DFT results

AlZn3 (space group Pm-3m) / WC / near-Fermi-level density of states (DOS, window half-width ≈ 0.4 eV) 0.270 states/eV per atom
CaBaSb (space group P4/nmm) / vdW-DF3-opt1 (remark: doubtful: the average over energy may be far from the value at the Fermi level itself, and can even change the other way) / near-Fermi-level density of states (DOS, window half-width ≈ 0.4 eV) 1.158 states/eV per atom
GaAl2Zn3Y6 (space group Immm) / r2SCAN / near-Fermi-level density of states (DOS, window half-width ≈ 0.4 eV) 0.557 states/eV per atom / max. Γ phonon freq. (computed cell) 258.6 cm-1 / Y2ZnAl–Y2ZnGa mixing energy (Fm-3m endmembers as reference) -1.654 meV per atom
Sn4Pt (space group Ccce) / r2SCAN / near-Fermi-level density of states (DOS, window half-width ≈ 0.4 eV) 0.315 states/eV per atom
Ga4YSr (space group F-43m) / LDA / near-Fermi-level density of states (DOS, window half-width ≈ 0.4 eV) 0.478 states/eV per atom
Pt2MgYSb2 (space group P-4m2) / LDA / near-Fermi-level density of states (DOS, window half-width ≈ 0.4 eV) 0.324 states/eV per atom / MgPtSb–YPtSb mixing energy (F-43m endmembers as reference) 33.59 meV per atom
NbVRh2Pt2Zn2 (space group C222) / HSE06 / near-Fermi-level density of states (DOS, window half-width ≈ 0.4 eV) 0.283 states/eV per atom / spin polarization around the Fermi energy -5.07 % / arithmetic mean of the Voigt and Reuss shear moduli 90.67 GPa / aggregate Young's modulus Y (VRH) 238.4 GPa / max. Γ phonon freq. (computed cell) 265.2 cm-1 / maximum site-projected spin moment 1.600 Bohr magnetons
Ni6Rh3ScY2 (space group C2/m) / PBEsol / near-Fermi-level density of states (DOS, window half-width ≈ 0.4 eV) 1.111 states/eV per atom / spin polarization around the Fermi energy -17.62 % / arithmetic mean of the Voigt and Reuss shear moduli 63.81 GPa / aggregate Young's modulus Y (VRH) 168.7 GPa / max. Γ phonon freq. (computed cell) 267.6 cm-1 / maximum site-projected spin moment 0.345 Bohr magnetons
LaW2Si2C (space group P4/mmm) / PBEsol / near-Fermi-level density of states (DOS, window half-width ≈ 0.4 eV) 0.443 states/eV per atom
ordered Hf1.5Ti1.5In (space group C222) / HSE06 (remark: doubtful: the average over energy may be far from the value at the Fermi level itself, and can even change the other way) / near-Fermi-level density of states (DOS, window half-width ≈ 0.4 eV) 0.634 states/eV per atom
Hf2NiGa3 (space group R-3m) / optPBE-vdW / near-Fermi-level density of states (DOS, window half-width ≈ 0.4 eV) 0.758 states/eV per atom
niobium(IV) selenide (NbSe2) (space group C2/m) / rVV10 / near-Fermi-level density of states (DOS, window half-width ≈ 0.4 eV) 0.577 states/eV per atom / max. Γ phonon freq. (computed cell) 288.5 cm-1
nickel monoselenide (NiSe) (space group Fm-3m) / BLYP / near-Fermi-level density of states (DOS, window half-width ≈ 0.4 eV) 0.875 states/eV per atom / max. Γ phonon freq. (computed cell) 154.1 cm-1
InGaP2 (space group C2/m) / HSE06 (remark: doubtful: this method may have relaxed the cell to another structure than the given one) / near-Fermi-level density of states (DOS, window half-width ≈ 0.4 eV) 0.402 states/eV per atom / max. Γ phonon freq. (computed cell) 279.4 cm-1
GaZn2Au6Hf3 (space group Immm), same cell size and shape as Hf3Rh6Zn2Ga / HSEsol / near-Fermi-level density of states (DOS, window half-width ≈ 0.4 eV) 0.215 states/eV per atom
Co4ZrTaSi4 (space group Cmmm) / r2SCAN / near-Fermi-level density of states (DOS, window half-width ≈ 0.4 eV) 0.473 states/eV per atom / max. Γ phonon freq. (computed cell) 549.2 cm-1 / Co2ZrSi2–Co2TaSi2 mixing energy (I4/mmm endmembers as reference) 3.282 meV per atom
ordered NiGe0.5Si0.5 (space group Pmn21) / AM05 / near-Fermi-level density of states (DOS, window half-width ≈ 0.4 eV) 0.286 states/eV per atom
RuCr2 (space group Fd-3m) / HSE12s / near-Fermi-level density of states (DOS, window half-width ≈ 0.4 eV) 0.674 states/eV per atom
La2Ag2ZnHgGa4 (space group C222) / r2SCAN / near-Fermi-level density of states (DOS, window half-width ≈ 0.4 eV) 0.381 states/eV per atom / max. Γ phonon freq. (computed cell) 230.3 cm-1 / LaAgZnGa2–LaAgHgGa2 mixing energy (I-4m2 endmembers as reference) -2.633 meV per atom
In3SbSe2 (space group Fmmm) / TM / near-Fermi-level density of states (DOS, window half-width ≈ 0.4 eV) 0.333 states/eV per atom
ZrHf2Li3Se6 (space group P-31m) / SCAN+rVV10 / near-Fermi-level density of states (DOS, window half-width ≈ 0.4 eV) 0.369 states/eV per atom / LiZrSe2–LiHfSe2 mixing energy (P-3m1 endmembers as reference) -1.258 meV per atom
In2AgZnZr2 (space group P-6m2) / r2SCAN+SOC / near-Fermi-level density of states (DOS, window half-width ≈ 0.4 eV) 0.510 states/eV per atom
InAl3NPAs2 (space group Amm2) / TM / near-Fermi-level density of states (DOS, window half-width ≈ 0.4 eV) 0.158 states/eV per atom
RhPt2Zn (space group C2/m) / r2SCAN+rVV10+SOC / near-Fermi-level density of states (DOS, window half-width ≈ 0.4 eV) 0.695 states/eV per atom
Au2PtPdCa4P4 (space group Imm2) / HSEsol (remark: doubtful) / near-Fermi-level density of states (DOS, window half-width ≈ 0.4 eV) 0.178 states/eV per atom
PbSn (space group P4/mmm) / LDA / near-Fermi-level density of states (DOS, window half-width ≈ 0.4 eV) 0.464 states/eV per atom / arithmetic mean of the Voigt and Reuss shear moduli 10.91 GPa / aggregate Young's modulus Y (VRH) 30.77 GPa / ν_H 0.410 / longitudinal wave speed c_L in a polycrystal 2.686 km s⁻¹ / polycrystalline transverse sound velocity 1.050 km s⁻¹
Y2SbTe (space group C2/m) / AM05 / near-Fermi-level density of states (DOS, window half-width ≈ 0.4 eV) 0.414 states/eV per atom
VMn3Se8 (space group P-3m1) / vdW-DF-cx / near-Fermi-level density of states (DOS, window half-width ≈ 0.4 eV) 0.614 states/eV per atom / spin polarization around the Fermi energy 12.26 % / maximum site-projected spin moment 2.996 Bohr magnetons
Bi4AlIn4Sb (space group P1) / r2SCAN / near-Fermi-level density of states (DOS, window half-width ≈ 0.4 eV) 0.063 states/eV per atom / In4AlSb5–In4AlBi5 mixing energy (I-4 endmembers as reference) 1.585 meV per atom
In2TiZrSc2 (space group P-3m1) / HISS / near-Fermi-level density of states (DOS, window half-width ≈ 0.4 eV) 0.337 states/eV per atom / spin polarization around the Fermi energy 5.08 % / maximum site-projected spin moment 2.006 Bohr magnetons
BiCsN (space group C2/m) / HSEsol / near-Fermi-level density of states (DOS, window half-width ≈ 0.4 eV) 0.419 states/eV per atom
Bi2InCa (space group C2/m) / vdW-DF-cx / near-Fermi-level density of states (DOS, window half-width ≈ 0.4 eV) 0.445 states/eV per atom